Calculations on rhombohedral Na$_3$PdBr$_6$ (R$\bar{3}$) with r2SCAN+rVV10 yield a V/N of 28 Å3/atom.
With r2SCAN+rVV10 shifted to the HSE06 gap, we obtain for trigonal BaMg$_2$P$_2$ (P$\bar{3}$m1) a long-wavelength refractive index of 2.67, a clamped-ion dielectric permittivity ε(∞) of 7.14, a real refractive index (589 nm) of 3.04, a long-wavelength birefringence of 0.058, a birefringence (λ = 589 nm) of 0.072 and a lowest photon energy with direct absorption coefficient α$_{dir}$ ≥ 1 μm⁻¹ of 2.49 eV.
With DFT-r2SCAN, we obtain for orthorhombic HfZr$_2$CoCu$_2$Al$_3$ (Amm2) a compression modulus of 141 GPa.
Calculations on tetragonal La$_4$YAg$_5$ (P4/mmm) with DFT-r2SCAN yield an ε″ (interband, 3 eV) of 7.1 and an ε″ (interband, 5 eV) of 5.0.